Computed values

Within RPBE on r²SCAN geometries, a recoiling N atom in BN (space group F-43m) (E_recoil = 29.7 eV, single run, T = 0 K, N = 184 atoms, CN = 4 (B), PKA direction [1 0.08 0.09], 55° off the PKA→B bond vector, impact parameter b = 0.5 Å to N 3.6 Å ahead) (remark: not checked against measurements) is found to have a stored energy of the relaxed damage of 15.26 eV.
Within HSE06 on r²SCAN geometries, a recoiling O atom in InGaZnO4 (layered, Ga/Zn-ordered structure, axes b < a < c, bonded to 1 Ga and 3 In, 182-atom cell at 0 K, kicked along [-0.05 1 0.05], 39° from pointing at a bonded neighbour, on a line that passes 0.5 Å from the O atom 3.3 Å ahead, one trajectory after a recoil of 15.7 eV) (remark: not checked against measurements; may depend on the k-points and the cell's size) is found to have a stored energy of the relaxed damage of 6.33 eV.